Relaxed structures from a DFT study of these cases:
- C on N's site with added H near the interface of SiO2 on the polar faces of GaN
- C on N's site near the interface of SiO2 on the polar faces of GaN

They can include metastable forms and reference structures, such as a clean host or a free molecule. Learned potentials proposed many of the starting structures, and made any amorphous part.

A periodic cell (CGa79H6N74O73Si33, net moment 1 μB), relaxed in r2SCAN:
266
Lattice="11.4786 0 0 -0.4415 11.4701 0 0.483 -0.349 25.1699" pbc="T T T"
N 2.304 8.853 0.435
N 8.46 7.208 0.505
N 4.595 11.117 0.603
N 9.383 4.186 0.693
N 6.25 4.885 0.74
N 3.224 5.737 0.713
N 0.12 6.485 0.71
N 5.411 8.016 0.683
N 1.889 0.465 0.846
N 1.012 3.472 0.844
N 10.711 9.569 0.822
N 7.722 10.36 0.84
N 10.316 1.192 0.901
N 7.196 1.928 0.89
N 4.109 2.726 0.964
Ga 10.256 7.74 1.248
Ga 4.074 9.351 1.219
Ga 8.016 5.437 1.26
Ga 1.882 7.066 1.264
Ga 7.198 8.554 1.322
Ga 1.03 10.093 1.318
Ga 6.758 0.117 1.386
Ga 3.719 0.887 1.35
Ga 8.976 2.433 1.428
Ga 2.764 4.001 1.436
Ga 11.125 4.744 1.353
Ga 4.999 6.207 1.369
Ga 0.564 1.708 1.498
Ga 5.88 3.189 1.519
Ga 9.455 10.893 1.492
N 8.061 5.497 3.246
N 1.9 7.048 3.248
N 10.255 7.779 3.236
N 4.092 9.318 3.221
N 6.751 0.121 3.345
N 3.678 0.892 3.331
N 11.151 4.726 3.31
N 4.987 6.258 3.309
N 7.189 8.539 3.273
N 1.023 10.072 3.28
N 0.583 1.68 3.419
N 8.949 2.434 3.379
N 5.867 3.19 3.432
N 2.767 3.98 3.369
N 9.417 10.846 3.415
Ga 9.378 4.238 3.943
Ga 3.218 5.773 3.949
Ga 0.12 6.525 3.901
Ga 8.51 7.264 3.926
Ga 5.416 8.05 3.924
Ga 2.349 8.817 3.931
Ga 10.743 9.541 3.945
Ga 1.912 0.379 3.965
Ga 10.287 1.171 4.021
Ga 7.189 1.902 4.008
Ga 4.084 2.681 4.002
Ga 1 3.477 3.994
Ga 6.317 4.997 3.972
Ga 7.635 10.315 3.971
Ga 4.543 11.08 3.961
N 1.895 0.38 5.92
N 7.171 1.913 5.947
N 0.999 3.461 5.928
N 9.384 4.229 5.883
N 6.305 4.995 5.913
N 3.233 5.761 5.898
N 0.128 6.522 5.877
N 8.512 7.281 5.88
N 5.43 8.044 5.899
N 2.353 8.826 5.895
N 10.75 9.558 5.899
N 7.636 10.32 5.928
N 4.545 11.086 5.927
N 10.286 1.159 5.969
N 4.076 2.69 5.953
Ga 8.938 2.45 6.528
Ga 11.145 4.73 6.519
Ga 1.908 7.035 6.505
Ga 10.268 7.792 6.54
Ga 9.415 10.816 6.545
Ga 6.756 0.125 6.571
Ga 3.652 0.889 6.558
Ga 0.594 1.67 6.564
Ga 5.856 3.217 6.563
Ga 2.751 3.992 6.557
Ga 8.076 5.495 6.583
Ga 4.995 6.262 6.575
Ga 7.197 8.538 6.574
Ga 4.117 9.304 6.576
Ga 1.017 10.079 6.575
N 1.93 7.038 8.436
N 6.76 0.133 8.531
N 3.637 0.888 8.512
N 0.603 1.665 8.525
N 8.914 2.435 8.461
N 5.813 3.201 8.51
N 2.709 4.004 8.502
N 11.134 4.714 8.47
N 4.988 6.26 8.544
N 10.28 7.822 8.496
N 7.199 8.571 8.543
N 9.435 10.808 8.499
C 7.994 5.542 8.56
N 4.132 9.303 8.553
N 1.023 10.092 8.554
Ga 10.27 1.161 9.021
Ga 0.153 6.527 9.003
Ga 7.148 1.942 9.137
Ga 4.034 2.71 9.075
Ga 9.388 4.174 9.139
Ga 2.337 8.79 9.145
Ga 4.543 11.121 9.132
Ga 1.906 0.391 9.233
Ga 0.974 3.451 9.193
Ga 3.21 5.763 9.187
Ga 8.528 7.295 9.224
Ga 5.472 8.014 9.215
Ga 10.757 9.55 9.213
Ga 7.674 10.344 9.178
Ga 6.256 4.944 9.283
N 10.225 1.187 10.898
N 0.219 6.525 10.87
N 3.976 2.753 10.961
N 7.115 1.955 11.088
N 9.352 4.205 11.068
N 3.219 5.763 11.111
N 2.371 8.797 11.095
N 7.737 10.37 11.129
N 4.531 11.146 11.12
N 0.891 3.429 11.212
N 8.517 7.29 11.22
N 5.486 8.044 11.24
N 1.922 0.407 11.29
N 6.195 4.941 11.297
N 10.794 9.495 11.257
Ga 4.128 9.332 11.487
Ga 11.105 4.849 11.611
Ga 6.793 0.158 11.711
Ga 3.74 1.041 11.75
Ga 0.425 1.572 11.716
Ga 8.906 2.412 11.675
Ga 10.352 7.605 11.686
Ga 9.535 10.908 11.688
Ga 5.707 3.112 11.755
Ga 2.712 3.997 11.803
Ga 8.004 5.462 11.77
Ga 1.89 7.001 11.792
Ga 7.269 8.623 11.911
Ga 1.097 10.036 11.923
Ga 4.906 6.263 11.979
O 10.645 6.024 13.069
O 10.965 0.341 13.192
O 4.872 2.041 13.222
H 2.709 3.939 13.328
H 1.675 6.944 13.3
O 8.946 2.007 13.442
O 6.653 -0.134 13.459
O 8.188 5.293 13.559
O 7.388 8.953 13.703
O 1.473 9.784 13.67
O 4.797 6.374 13.803
Si 9.604 5.575 14.248
Si 9.829 0.94 14.263
Si 7.073 10.377 14.418
Si 4.956 2.433 14.823
O 8.506 11.131 14.754
O 6.06 3.642 14.873
O 3.171 8.093 14.909
Si 2.392 9.51 14.95
O 10.127 4.252 14.989
O 3.553 10.659 14.963
Si 3.931 6.683 15.131
O 3.508 2.928 15.341
O 2.812 5.502 15.339
O 9.621 6.838 15.265
O 10.588 1.685 15.48
O 0.978 3.516 15.69
O 6.107 10.262 15.729
O 5.429 1.215 15.763
Si 2.49 4.035 15.942
Si 10.893 3.211 15.951
O 7.372 5.85 16.028
Si 4.737 11.094 15.989
Si 6.779 4.322 16.163
O 1.544 9.579 16.311
Si 8.522 6.953 16.433
O 4.788 6.8 16.544
O 7.904 3.302 16.708
O 8.192 8.531 16.657
O 10.507 9.88 16.857
O 5.622 4.452 17.298
O 10.352 3.352 17.489
O 2.622 4.113 17.528
Si 0.499 9.597 17.514
Si 9.027 9.658 17.49
O 4.223 10.807 17.494
O 8.119 10.984 17.681
Si 5.273 5.944 17.857
O 9.121 6.474 17.86
Si 8.817 3.209 18.055
O 0.526 8.167 18.299
O 0.915 10.795 18.543
O 6.606 6.441 18.683
O 8.567 1.827 18.834
Si 2.752 4.871 18.93
O 4.066 5.827 18.92
Si 4.876 -0.176 19.025
Si 8.011 0.321 18.993
O 9.381 9.202 19.012
O 6.421 0.273 19.14
O 8.354 4.372 19.095
Si 8.139 5.981 19.058
O 1.462 5.805 19.212
O 3.991 1.162 19.284
Si 0.993 7.306 19.595
O 2.917 3.664 19.972
O 4.032 10.049 20.008
Si 1.199 -0.132 20.07
O 2.267 8.058 20.243
O 1.643 1.411 20.284
Si 3.127 2.102 20.294
O 8.15 11.084 20.34
Si 9.434 10.109 20.363
O 8.601 6.634 20.452
O 10.699 11.105 20.493
O 11.233 7.143 20.649
Si 2.876 9.383 20.945
O 1.693 10.481 21.066
Si 9.773 7.37 21.297
O 9.48 8.956 21.48
O 3.959 2.187 21.674
O 5.356 0.031 22.327
O 3.254 8.933 22.467
Si 4.838 1.468 22.804
O 9.666 6.752 22.817
O 5.737 8.954 23.4
O 4.926 4.466 23.5
O 11.067 4.588 23.531
O 1.132 7.642 23.499
O 6.054 2.231 23.57
O 9.787 2.223 23.609
O 8.369 4.408 23.623
O 2.333 5.035 23.555
O 6.979 6.558 23.65
O 1.128 1.184 23.723
O 7.792 -0.25 23.796
O 4.28 6.906 23.795
O 8.323 8.633 23.827
Si 2.297 8.697 23.776
O 9.918 10.648 23.819
Ga 5.605 10.694 23.776
O 3.707 1.023 23.95
Ga 0.768 5.894 23.919
Si 8.533 7.048 23.936
O 1.643 10.194 23.873
Si 9.797 3.763 24.037
Ga 6.609 3.999 23.961
Ga 10.863 0.888 24.097
Si 3.781 5.377 24.085
Si 5.739 7.554 24.082
Si 8.45 10.168 24.239
Si 2.317 0.273 24.255
H 7.647 1.544 25.034
H 1.508 3.067 24.99
H 11.14 9.342 24.975
H 4.67 2.401 25.118

A periodic cell (CGa79H6N74O73Si33, charge +1), relaxed in r2SCAN:
266
Lattice="11.4786 0 0 -0.4415 11.4701 0 0.483 -0.349 25.1699" pbc="T T T"
N 2.299 8.854 0.433
N 8.456 7.208 0.503
N 4.59 11.118 0.6
N 9.378 4.187 0.694
N 6.244 4.886 0.739
N 3.218 5.74 0.712
N 0.115 6.487 0.706
N 5.407 8.017 0.68
N 1.884 0.467 0.846
N 1.006 3.474 0.844
N 10.706 9.569 0.821
N 7.718 10.361 0.841
N 10.311 1.193 0.901
N 7.191 1.929 0.889
N 4.102 2.728 0.961
Ga 8.01 5.438 1.25
Ga 10.251 7.74 1.238
Ga 4.069 9.352 1.208
Ga 3.714 0.887 1.34
Ga 11.12 4.747 1.345
Ga 1.876 7.069 1.253
Ga 7.194 8.553 1.312
Ga 1.025 10.094 1.309
Ga 6.753 0.117 1.377
Ga 8.971 2.434 1.42
Ga 2.758 4.004 1.429
Ga 4.993 6.21 1.36
Ga 0.559 1.709 1.492
Ga 5.874 3.189 1.509
Ga 9.451 10.894 1.486
N 8.054 5.499 3.243
N 1.895 7.05 3.247
N 10.251 7.781 3.234
N 4.088 9.319 3.218
N 6.747 0.122 3.343
N 3.673 0.893 3.329
N 11.145 4.729 3.31
N 4.981 6.26 3.306
N 7.184 8.54 3.271
N 1.018 10.074 3.278
N 0.578 1.682 3.419
N 8.944 2.437 3.379
N 5.861 3.189 3.427
N 2.761 3.982 3.367
N 9.413 10.848 3.415
Ga 9.372 4.241 3.935
Ga 3.213 5.774 3.94
Ga 0.116 6.528 3.891
Ga 8.507 7.265 3.916
Ga 5.411 8.051 3.914
Ga 2.345 8.819 3.923
Ga 10.74 9.543 3.937
Ga 1.907 0.38 3.957
Ga 10.282 1.173 4.013
Ga 7.183 1.901 3.999
Ga 4.078 2.68 3.993
Ga 0.994 3.479 3.987
Ga 6.31 4.995 3.959
Ga 7.631 10.316 3.962
Ga 4.539 11.081 3.952
N 1.888 0.384 5.918
N 7.165 1.915 5.945
N 0.99 3.466 5.928
N 9.373 4.239 5.883
N 6.291 4.996 5.902
N 3.226 5.763 5.896
N 0.123 6.527 5.876
N 8.508 7.285 5.875
N 5.426 8.047 5.896
N 2.348 8.83 5.894
N 10.746 9.563 5.898
N 7.631 10.322 5.926
N 4.54 11.088 5.925
N 10.279 1.166 5.969
N 4.066 2.692 5.95
Ga 8.929 2.458 6.525
Ga 11.136 4.739 6.516
Ga 1.904 7.041 6.5
Ga 10.263 7.798 6.533
Ga 9.409 10.82 6.539
Ga 6.749 0.126 6.565
Ga 3.645 0.891 6.553
Ga 0.589 1.674 6.56
Ga 5.847 3.22 6.553
Ga 2.745 3.996 6.552
Ga 8.053 5.507 6.584
Ga 4.988 6.267 6.565
Ga 7.191 8.54 6.565
Ga 4.112 9.308 6.57
Ga 1.013 10.083 6.572
N 1.935 7.041 8.435
N 6.761 0.127 8.528
N 3.634 0.886 8.509
N 0.601 1.668 8.523
N 8.91 2.449 8.462
N 5.808 3.199 8.504
N 2.705 4.005 8.501
N 11.135 4.718 8.47
C 7.996 5.534 8.549
N 4.988 6.261 8.538
N 10.283 7.826 8.493
N 7.202 8.558 8.539
N 9.434 10.811 8.496
N 4.135 9.302 8.551
N 1.024 10.093 8.555
Ga 10.272 1.164 9.023
Ga 0.16 6.527 9.006
Ga 7.148 1.94 9.137
Ga 4.032 2.704 9.076
Ga 2.342 8.793 9.149
Ga 4.542 11.121 9.134
Ga 1.907 0.391 9.24
Ga 0.974 3.447 9.203
Ga 9.389 4.19 9.152
Ga 3.21 5.759 9.189
Ga 8.544 7.282 9.227
Ga 5.472 8.012 9.219
Ga 10.761 9.553 9.22
Ga 7.679 10.34 9.179
Ga 6.262 4.938 9.272
N 10.221 1.189 10.896
N 0.225 6.529 10.871
N 3.972 2.754 10.959
N 7.113 1.955 11.084
N 9.363 4.2 11.075
N 3.222 5.762 11.109
N 2.374 8.799 11.097
N 7.738 10.368 11.125
N 4.528 11.148 11.118
N 0.887 3.43 11.216
N 8.521 7.289 11.213
N 5.487 8.044 11.237
N 1.92 0.411 11.291
N 6.196 4.939 11.287
N 10.794 9.496 11.257
Ga 4.13 9.336 11.5
Ga 11.108 4.858 11.625
Ga 6.79 0.158 11.713
Ga 0.419 1.569 11.732
Ga 8.901 2.411 11.682
Ga 10.354 7.606 11.703
Ga 9.531 10.909 11.696
Ga 3.74 1.044 11.764
Ga 5.704 3.113 11.761
Ga 2.713 3.999 11.809
Ga 8.002 5.465 11.776
Ga 1.894 7.008 11.798
Ga 7.267 8.621 11.914
Ga 1.097 10.039 11.931
Ga 4.909 6.267 11.986
O 10.637 6.047 13.065
O 10.964 0.351 13.188
O 4.873 2.038 13.217
H 2.708 3.945 13.332
H 1.679 6.929 13.305
O 8.932 1.997 13.441
O 6.651 -0.151 13.453
O 8.188 5.298 13.557
O 7.392 8.945 13.7
O 1.467 9.78 13.671
O 4.8 6.379 13.8
Si 9.825 0.94 14.269
Si 9.603 5.582 14.255
Si 7.073 10.367 14.422
O 8.509 11.122 14.743
Si 4.957 2.433 14.825
O 6.059 3.643 14.865
O 3.164 8.088 14.896
O 10.14 4.25 14.963
Si 2.39 9.508 14.953
O 3.555 10.654 14.954
Si 3.929 6.683 15.133
O 3.505 2.925 15.33
O 2.813 5.496 15.324
O 9.622 6.84 15.27
O 10.585 1.688 15.477
O 0.98 3.514 15.685
O 6.104 10.257 15.727
O 5.431 1.211 15.754
Si 10.894 3.215 15.948
Si 2.491 4.034 15.941
O 7.372 5.852 16.019
Si 4.734 11.091 15.989
Si 6.778 4.325 16.159
O 1.544 9.58 16.312
Si 8.518 6.956 16.438
O 4.783 6.802 16.542
O 7.905 3.306 16.698
O 8.19 8.534 16.652
O 10.506 9.878 16.851
O 5.618 4.455 17.289
O 10.348 3.364 17.479
O 2.628 4.117 17.523
Si 0.496 9.598 17.515
Si 9.028 9.659 17.489
O 4.215 10.81 17.491
O 8.118 10.985 17.674
Si 5.269 5.944 17.857
O 9.118 6.476 17.861
Si 8.814 3.212 18.049
O 0.524 8.167 18.296
O 0.908 10.796 18.542
O 6.604 6.442 18.678
O 8.567 1.827 18.823
Si 2.749 4.873 18.929
O 4.064 5.827 18.92
Si 4.873 -0.173 19.023
Si 8.009 0.322 18.986
O 9.382 9.204 19.01
O 6.418 0.274 19.131
O 8.347 4.372 19.09
Si 8.135 5.981 19.058
O 1.458 5.806 19.208
O 3.99 1.164 19.286
Si 0.99 7.306 19.593
O 2.909 3.665 19.968
O 4.03 10.051 20.006
Si 1.193 -0.132 20.07
O 2.265 8.056 20.243
O 1.638 1.411 20.284
Si 3.12 2.104 20.291
O 8.146 11.086 20.334
Si 9.43 10.111 20.362
O 8.597 6.632 20.453
O 10.695 11.105 20.498
O 11.231 7.146 20.648
Si 2.872 9.385 20.939
O 1.689 10.48 21.066
Si 9.769 7.373 21.292
O 9.47 8.956 21.48
O 3.947 2.19 21.676
O 5.363 0.041 22.317
O 3.251 8.94 22.466
Si 4.832 1.472 22.798
O 9.666 6.754 22.816
O 5.732 8.956 23.398
O 4.921 4.466 23.499
O 11.066 4.582 23.534
O 1.126 7.643 23.498
O 6.045 2.235 23.571
O 9.773 2.22 23.616
O 8.367 4.416 23.628
O 2.326 5.032 23.556
O 6.973 6.556 23.647
O 1.124 1.191 23.728
O 7.789 -0.248 23.802
O 4.274 6.906 23.793
O 8.314 8.631 23.831
Si 2.29 8.7 23.768
O 9.915 10.646 23.824
Ga 5.602 10.696 23.766
O 3.708 1.011 23.948
Ga 0.762 5.895 23.908
Si 8.529 7.045 23.929
O 1.629 10.193 23.877
Si 9.793 3.762 24.035
Ga 6.607 4.005 23.952
Ga 10.858 0.888 24.088
Si 3.775 5.378 24.08
Si 5.735 7.555 24.075
Si 8.446 10.166 24.236
Si 2.311 0.272 24.251
H 7.645 1.544 25.032
H 1.501 3.07 24.99
H 11.135 9.345 24.974
H 4.662 2.403 25.115

A periodic cell (CGa79H6N74O73Si33, charge +1, net moment 2 μB), relaxed in HSE06:
266
Lattice="11.4786 0 0 -0.4415 11.4701 0 0.483 -0.349 25.1699" pbc="T T T"
N 2.316 8.861 0.445
N 8.47 7.218 0.51
N 4.603 11.127 0.615
N 9.394 4.196 0.707
N 3.235 5.745 0.722
N 0.133 6.494 0.719
N 5.42 8.023 0.695
N 6.258 4.893 0.752
N 10.722 9.578 0.828
N 1.902 0.473 0.856
N 10.324 1.2 0.911
N 7.204 1.938 0.906
N 1.024 3.479 0.853
N 7.729 10.367 0.857
N 4.122 2.733 0.974
Ga 10.268 7.749 1.24
Ga 4.083 9.361 1.217
Ga 8.024 5.446 1.251
Ga 1.894 7.075 1.261
Ga 7.206 8.561 1.316
Ga 1.042 10.101 1.312
Ga 6.766 0.126 1.386
Ga 3.729 0.895 1.353
Ga 8.986 2.441 1.427
Ga 2.776 4.008 1.435
Ga 11.139 4.752 1.351
Ga 5.008 6.215 1.368
Ga 0.574 1.714 1.495
Ga 5.889 3.199 1.525
Ga 9.466 10.901 1.49
N 10.267 7.788 3.236
N 4.1 9.327 3.225
N 3.687 0.902 3.339
N 11.164 4.734 3.314
N 8.071 5.507 3.253
N 4.995 6.266 3.317
N 1.91 7.056 3.252
N 7.194 8.549 3.275
N 1.032 10.08 3.281
N 6.758 0.132 3.352
N 0.591 1.687 3.421
N 8.958 2.443 3.386
N 5.877 3.204 3.445
N 2.778 3.988 3.373
N 9.426 10.854 3.419
Ga 9.393 4.245 3.926
Ga 3.225 5.78 3.944
Ga 0.132 6.534 3.888
Ga 8.52 7.28 3.901
Ga 5.42 8.059 3.915
Ga 2.357 8.826 3.924
Ga 10.754 9.552 3.933
Ga 1.92 0.386 3.957
Ga 10.297 1.178 4.012
Ga 7.197 1.91 4.003
Ga 4.092 2.69 3.999
Ga 1.012 3.482 3.986
Ga 6.327 5.01 3.962
Ga 7.642 10.326 3.959
Ga 4.55 11.088 3.955
N 1.901 0.387 5.917
N 7.177 1.924 5.948
N 1.01 3.465 5.925
N 9.398 4.238 5.883
N 6.321 5.011 5.931
N 3.24 5.767 5.899
N 0.135 6.528 5.874
N 8.522 7.301 5.869
N 5.43 8.051 5.898
N 2.357 8.832 5.893
N 10.756 9.565 5.895
N 7.639 10.329 5.924
N 4.549 11.093 5.926
N 10.292 1.167 5.968
N 4.088 2.702 5.958
Ga 3.656 0.898 6.547
Ga 8.944 2.454 6.509
Ga 11.165 4.735 6.503
Ga 8.106 5.526 6.497
Ga 1.915 7.043 6.495
Ga 10.283 7.801 6.512
Ga 7.191 8.551 6.542
Ga 9.419 10.821 6.527
Ga 6.757 0.134 6.555
Ga 0.602 1.676 6.553
Ga 5.865 3.226 6.556
Ga 2.759 3.999 6.55
Ga 4.993 6.275 6.573
Ga 4.117 9.315 6.565
Ga 1.023 10.087 6.563
N 8.91 2.446 8.45
N 1.92 7.047 8.429
N 6.758 0.139 8.52
N 3.637 0.897 8.504
N 0.604 1.667 8.517
N 5.83 3.227 8.511
N 2.713 4.01 8.498
N 11.146 4.715 8.459
C 7.947 5.487 8.528
N 4.973 6.27 8.546
N 10.261 7.801 8.48
N 7.183 8.554 8.523
N 4.126 9.312 8.547
N 1.014 10.091 8.546
N 9.43 10.802 8.487
Ga 10.277 1.155 9.004
Ga 0.158 6.522 8.997
Ga 7.147 1.948 9.133
Ga 4.033 2.716 9.068
Ga 9.453 4.137 9.145
Ga 2.332 8.796 9.137
Ga 4.538 11.129 9.121
Ga 1.905 0.392 9.226
Ga 0.987 3.447 9.19
Ga 3.191 5.772 9.184
Ga 8.536 7.406 9.239
Ga 5.444 8.022 9.213
Ga 10.758 9.556 9.211
Ga 7.668 10.362 9.162
Ga 6.175 4.962 9.337
N 10.218 1.184 10.877
N 0.211 6.522 10.86
N 3.973 2.755 10.951
N 7.109 1.958 11.077
N 9.346 4.21 11.052
N 3.212 5.765 11.106
N 2.364 8.801 11.085
N 7.732 10.366 11.104
N 4.522 11.15 11.103
N 0.878 3.428 11.207
N 8.502 7.275 11.174
N 5.471 8.049 11.229
N 10.78 9.484 11.248
N 1.915 0.406 11.277
N 6.178 4.944 11.311
Ga 4.115 9.343 11.474
Ga 11.104 4.853 11.611
Ga 6.785 0.158 11.693
Ga 3.731 1.042 11.738
Ga 0.418 1.567 11.708
Ga 8.903 2.403 11.659
Ga 10.352 7.593 11.69
Ga 9.528 10.908 11.676
Ga 5.696 3.101 11.765
Ga 2.704 3.996 11.794
Ga 7.994 5.447 11.771
Ga 1.884 7.006 11.782
Ga 7.243 8.631 11.894
Ga 1.091 10.036 11.924
Ga 4.884 6.273 11.995
O 10.608 6.057 13.046
O 10.958 0.352 13.162
O 4.864 2.046 13.213
H 2.706 3.927 13.322
H 1.645 6.945 13.292
O 6.646 -0.16 13.429
O 8.948 2.009 13.418
O 8.186 5.299 13.548
O 7.406 8.954 13.673
O 1.482 9.778 13.661
O 4.775 6.408 13.806
Si 9.826 0.945 14.244
Si 9.595 5.582 14.25
Si 7.074 10.372 14.397
O 8.504 11.133 14.713
Si 4.944 2.424 14.824
O 6.046 3.631 14.882
O 10.152 4.256 14.949
O 3.117 8.066 14.938
Si 2.374 9.499 14.961
O 3.556 10.621 14.969
Si 3.907 6.674 15.145
O 3.494 2.91 15.333
O 2.808 5.474 15.317
O 9.605 6.829 15.274
O 10.583 1.69 15.453
O 5.417 1.193 15.737
O 0.975 3.502 15.691
O 6.111 10.254 15.703
Si 10.889 3.211 15.938
Si 2.484 4.02 15.943
O 7.362 5.835 16.023
Si 4.739 11.075 15.985
Si 6.765 4.312 16.172
O 1.511 9.6 16.304
Si 8.505 6.937 16.446
O 4.767 6.778 16.551
O 7.894 3.297 16.706
O 8.18 8.512 16.67
O 10.485 9.861 16.858
O 5.613 4.441 17.303
O 10.336 3.35 17.465
O 2.621 4.116 17.522
Si 0.476 9.594 17.517
Si 9.012 9.641 17.502
O 4.246 10.801 17.495
O 8.099 10.962 17.687
Si 5.26 5.928 17.867
O 9.105 6.45 17.863
Si 8.81 3.198 18.049
O 0.529 8.163 18.295
O 0.881 10.793 18.541
O 6.597 6.42 18.686
O 8.569 1.812 18.817
Si 2.74 4.859 18.932
O 4.059 5.808 18.931
Si 4.879 -0.184 19.029
Si 8.006 0.311 18.995
O 9.379 9.199 19.02
O 8.348 4.352 19.096
Si 8.129 5.959 19.064
O 6.419 0.27 19.156
O 1.452 5.796 19.209
O 3.989 1.148 19.284
Si 0.988 7.297 19.59
O 2.896 3.644 19.962
O 4.027 10.04 20.005
Si 1.188 -0.146 20.072
O 2.267 8.038 20.237
O 1.647 1.389 20.296
Si 3.125 2.089 20.292
O 8.151 11.084 20.34
Si 9.429 10.105 20.368
O 8.599 6.616 20.451
O 10.694 11.095 20.51
O 11.226 7.145 20.643
Si 2.871 9.366 20.934
O 1.682 10.451 21.051
Si 9.765 7.366 21.288
O 9.463 8.947 21.478
O 3.963 2.189 21.668
O 5.365 0.052 22.344
O 3.252 8.925 22.458
Si 4.839 1.486 22.806
O 9.657 6.76 22.814
O 5.735 8.967 23.424
O 4.945 4.502 23.501
O 1.144 7.651 23.524
O 9.798 2.239 23.628
O 6.044 2.255 23.579
O 11.073 4.605 23.552
O 2.348 5.043 23.57
O 1.135 1.185 23.749
O 8.379 4.426 23.653
O 6.981 6.571 23.661
O 7.799 -0.24 23.83
O 4.28 6.927 23.817
O 8.32 8.641 23.847
Si 2.314 8.701 23.778
Ga 5.615 10.708 23.78
O 9.92 10.654 23.847
Ga 0.786 5.902 23.922
Si 8.535 7.056 23.937
O 1.675 10.201 23.885
O 3.713 1.042 23.957
Si 9.808 3.777 24.049
Ga 6.617 4.013 23.96
Ga 10.868 0.895 24.099
Si 3.794 5.393 24.091
Si 5.745 7.566 24.092
Si 2.332 0.281 24.264
Si 8.454 10.173 24.257
H 1.521 3.072 25.001
H 11.149 9.356 24.984
H 7.653 1.554 25.051
H 4.688 2.399 25.129
